First-principles data

W2Mo2S7Se (space group No. 156), -0.75% biaxial strain in the (0001) plane by HSE06+D3(BJ) -> V/N 16.7 Å³ per atom
MgCuP (space group No. 189) by DFT (r2SCAN) -> density of states within about 0.2 eV of the Fermi energy 0.013 states/eV per atom
Hf2TiSSe5 (space group No. 8) by SCAN+rVV10 -> heat of formation -1.45 eV/atom
PZT 50/50 (space group No. 8), -1.5% biaxial strain in the (010) plane by HISS -> V/N 13.3 Å³ per atom
YPdZn2Al (space group No. 44) by DFT (PBEsol) -> elastic Debye temperature θD 246.9 K
BaMgInSn2 (space group I-4m2) by SevenNet-0 (machine-learned potential) -> heat of formation -0.48 eV/atom
cubic hafnium(IV) nitride (space group No. 220), -3% uniaxial strain along [110] by LC-ωPBE -> calculated band-gap energy 6.69 eV; vs experimental value: unstrained Hf3N4 (cubic (c-Hf3N4), I-43d): band gap = 1.8 eV
VAuGa (space group No. 189) by DFT (PBEsol) (remark: not the ground state) -> V/N 15.3 Å³ per atom